Simulation summary

HfGeO₄ (hafnium germanate) in No. 65 was studied in PBEsol, where its directionally averaged hole effective mass (harmonic mean) equals 1.647 mₑ, its shear modulus (VRH average) equals 114.2 GPa, its VRH-averaged elastic modulus E equals 293.3 GPa, its Poisson's ratio (Hill) equals 0.284 and its longitudinal wave speed c_L in a polycrystal equals 6.904 km/s.

Within r2SCAN+D3(BJ)-ATM, La₂OSe₂ in No. 72 is found to have a directionally averaged hole effective mass (harmonic mean) of 0.515 mₑ.

SiGe₃C₆ in No. 8 was studied in vdW-DF3-opt2, where its directionally averaged hole effective mass (harmonic mean) equals 0.292 mₑ.

CsSnF₂Br in No. 8 was studied in PBEsol, where its directionally averaged hole effective mass (harmonic mean) equals 0.845 mₑ, its shear modulus (VRH average) equals 4.02 GPa, its VRH-averaged elastic modulus E equals 10.65 GPa, its Poisson's ratio (Hill) equals 0.326 and its longitudinal wave speed c_L in a polycrystal equals 1.939 km/s.

Mg3BeC8 in Immm was studied in LDA (remark: doubtful), where its directionally averaged hole effective mass (harmonic mean) equals 1.366 mₑ.

RbMgCuSe₂ in No. 67 was studied in LDA (remark: doubtful), where its directionally averaged hole effective mass (harmonic mean) equals 1.200 mₑ.

Within LMBJ, BaLa₂TiO₆ in No. 146 is found to have a directionally averaged hole effective mass (harmonic mean) of 1.954 mₑ.

Within r2SCAN+D4, Sr₂Bi₂O₂Te₃ in No. 12 (remark: doubtful) is found to have a directionally averaged hole effective mass (harmonic mean) of 0.277 mₑ.